At the r²SCAN+D3 level, PbFCl-type SrClF shows a ρ of 4.03 g/cm3 and a formation energy with respect to competing phases of -63 meV atom⁻¹.
At the r2SCAN level, orthorhombic KGaGe2O6 (C2221) shows a ρ of 3.55 g/cm3, a formation energy with respect to competing phases of 31 meV atom⁻¹ and an E_coh per atom of 4.79 eV atom⁻¹.
At the PBE level, tetragonal MgPt4Al4 (P4/m) shows a ρ of 9.94 g/cm3, a formation energy with respect to competing phases of 70 meV atom⁻¹, an E_coh per atom of 5.06 eV atom⁻¹ and a N(EF) of 0.28 per eV per atom.
According to r2SCAN, rhombohedral Re7Tc2 (R-3m) has a ρ of 18.93 g/cm3, a formation energy with respect to competing phases of 40 meV atom⁻¹, an E_coh per atom of 7.22 eV atom⁻¹ and a N(EF) of 0.78 per eV per atom.
At the r²SCAN+rVV10 level, orthorhombic KBaGeP2 (Fmmm) shows a ρ of 3.45 g/cm3, a formation energy with respect to competing phases of 20 meV atom⁻¹ and an E_coh per atom of 3.62 eV atom⁻¹.
According to r2SCAN, NaNi2S3 (P-3m1) has a ρ of 3.59 g/cm3, a formation energy with respect to competing phases of 21 meV atom⁻¹ and an E_coh per atom of 3.87 eV atom⁻¹.
According to rev-vdW-DF2, triclinic BeHfF6 (P1) has a ρ of 5.32 g/cm3.
At the r²SCAN+rVV10 level, orthorhombic CsTh2S6 (Immm) shows a ρ of 5.37 g/cm3, a formation energy with respect to competing phases of 40 meV atom⁻¹, an E_coh per atom of 5.37 eV atom⁻¹ and a N(EF) of 0.09 per eV per atom.